{"formula": "bare TiN(100) slab", "case": "reaction Ru(tmm)(CO)3 → Ru(tmm)(CO)2* + CO* (Ru(tmm)(CO)3 = tricarbonyl(trimethylenemethane)ruthenium) at a full inhibitor layer of butanoic acid (bound by nPrCOOH → C4H7O2* + ½ H2; 5.6 per nm²), less one molecule per cell,, 10 Pa gas pressure, 1.78 nm² cell", "xc": "transition-state theory on optB88-vdW//r2SCAN+rVV10", "remark": "not checked against measurements; a higher saddle may lie on the way; from a constrained structure, not a true saddle; its electronic state is in doubt; with estimated vibrations", "Arrhenius activation energy of the surface reaction starting from the adsorbed state at 250 °C [eV]": 2.52, "common logarithm of the forward reaction rate coefficient (per second, from the adsorbed state) at 250 °C": -13.0, "log10 of the rate constant of the reverse reaction in s⁻¹ at 250 °C": -4.8}
{"formula": "a-SiO2 with a surface OH coverage of 4.1 per nm²", "case": "reaction [C8H17O3P]H* + Ru(EtCp)2 → [C8H17O3P]Ru(EtCp)* + EtCpH (Ru(EtCp)2 = bis(ethylcyclopentadienyl)ruthenium) at a full inhibitor layer of octylphosphonic acid (bound by OctPO3H2 + OH* → PC8H18O3* + H2O; 4.1 per nm²), less one molecule per cell,, 10 Pa gas pressure, 1.45 nm² cell", "xc": "transition-state theory on r2SCAN+rVV10", "remark": "not checked against measurements; a higher saddle may lie on the way; from a constrained structure, not a true saddle; one patch of a glass that a learned potential made; the reference layer relaxed to a lower form; the slab has a lower form; with estimated vibrations", "Arrhenius activation energy of the surface reaction starting from the adsorbed state at 250 °C [eV]": 2.80, "log10 of the pre-exponential factor for the reaction from the adsorbed state in s⁻¹ at 250 °C": 11.1, "common logarithm of the forward reaction rate coefficient (per second, from the adsorbed state) at 250 °C": -15.9, "log10 of the rate constant of the reverse reaction in s⁻¹ at 250 °C": 7.3}
{"formula": "a-HfO2 with a surface OH coverage of 6.7 per nm²", "case": "reaction O-H* + Hf(NMe2)4 → O-Hf(NMe2)3* + HNMe2 (Hf(NMe2)4 = tetrakis(dimethylamido)hafnium) at a full inhibitor layer of butyl(dimethylamino)dimethylsilane (bound by SiMe2(nBu)(NMe2) + H* → SiC6H15* + C2H7N; 2.5 per nm²), less one molecule per cell,, 10 Pa gas pressure, 1.19 nm² cell", "xc": "transition-state theory on ωB97M-V//r2SCAN+rVV10", "remark": "not checked against measurements; one patch of a glass that a learned potential made; with estimated vibrations", "Arrhenius activation energy of the surface reaction starting from the adsorbed state at 250 °C [eV]": 0.08, "common logarithm of the forward reaction rate coefficient (per second, from the adsorbed state) at 250 °C": 12.3, "log10 of the rate constant of the reverse reaction in s⁻¹ at 250 °C": 6.4, "log10 of the probability of reaction per gas-surface collision at 250 °C": -3.9}
{"formula": "clean (110) surface of tungsten", "case": "reaction Al(iBu)3 → C12H26Al* + H* (by C-H scission; Al(iBu)3 = triisobutylaluminium) at a full inhibitor layer of butanethiol (bound by BuSH → C4H9S* + ½ H2; 6.1 per nm²), less one molecule per cell,, 10 Pa gas pressure, 1.48 nm² cell", "xc": "transition-state theory on r2SCAN+rVV10", "remark": "not checked against measurements; an unconfirmed saddle; the reference layer relaxed to a lower form; with estimated vibrations", "Arrhenius activation energy of the surface reaction starting from the adsorbed state at 250 °C [eV]": 1.03, "log10 of the pre-exponential factor for the reaction from the adsorbed state in s⁻¹ at 250 °C": 11.8, "common logarithm of the forward reaction rate coefficient (per second, from the adsorbed state) at 250 °C": 1.8, "log10 of the rate constant of the reverse reaction in s⁻¹ at 250 °C": 7.8, "log10 of the probability of reaction per gas-surface collision at 250 °C": -11.7}
{"formula": "clean (111) surface of copper", "case": "reaction Ru(C6H6)(chd) → C12H13Ru* + H* (by C-H scission; Ru(C6H6)(chd) = (benzene)(1,3-cyclohexadiene)ruthenium) at a full inhibitor layer of butanethiol (bound by BuSH → C4H9S* + ½ H2; 6.1 per nm²), 10 Pa gas pressure, 1.48 nm² cell", "xc": "transition-state theory on rev-vdW-DF2//r2SCAN+rVV10", "remark": "not checked against measurements; a surface atom is drawn up, over an unknown barrier; from a constrained structure, not a true saddle; with estimated vibrations", "Arrhenius activation energy of the surface reaction starting from the adsorbed state at 250 °C [eV]": 4.37, "common logarithm of the forward reaction rate coefficient (per second, from the adsorbed state) at 250 °C": -28.6, "log10 of the probability of reaction per gas-surface collision at 250 °C": -44.3}
{"formula": "bare Ru(0001)", "case": "reaction Ru(tmm)(CO)3 → Ru(tmm)(CO)2* + CO* (Ru(tmm)(CO)3 = tricarbonyl(trimethylenemethane)ruthenium) at a full inhibitor layer of diethyl sulfide (bound by Et2S → C2H5S* + C2H5*; 2.5 per nm²), 1.57 nm² cell, gas at 10 Pa", "xc": "transition-state theory on optB88-vdW//r2SCAN+rVV10", "remark": "not checked against measurements; from a constrained structure, not a true saddle; the inhibitors move aside, over an unknown barrier; the top may be a constrained point on the way into the layer; with estimated vibrations", "Arrhenius activation energy of the surface reaction starting from the adsorbed state at 250 °C [eV]": 1.11, "common logarithm of the forward reaction rate coefficient (per second, from the adsorbed state) at 250 °C": 2.1, "log10 of the rate constant of the reverse reaction in s⁻¹ at 250 °C": -5.2, "log10 of the probability of reaction per gas-surface collision at 250 °C": -8.5}